Calculated properties

compound & case & theory & remark & principal ¹⁷O hyperfine value (smallest in size) [MHz] & principal ¹⁷O hyperfine value (middle in size) [MHz] & principal ¹⁷O hyperfine value (largest in size) [MHz] & core-polarization part of the isotropic ¹⁷O hyperfine coupling [MHz] \\
\hline
ferroelectric orthorhombic HfO2 & Zr–O defect pair (Zr(Hf)–O(i)), charge -1, spin 1/2, about C1 symmetry, nucleus: O with 1 O at 2.00 Å and 4 Hf at 2.07 to 2.88 Å, part of the defect and with the most spin & DFT-HSE06 & this charge is never the stable one; the electron may be partly the host's own & 25.3 & 26.5 & -247 & 78.5 \\
sapphire (Al2O3) & Mg–Mg defect pair (Mg(Al)–Mg(Al)), charge -1, spin 1/2, about C1 symmetry, nucleus: O with 2 Al at 1.83 to 1.95 Å and 2 Mg at 2.02 to 2.29 Å, with the most spin & DFT-HSE06 & - & 71.2 & 71.9 & -275 & 96.3 \\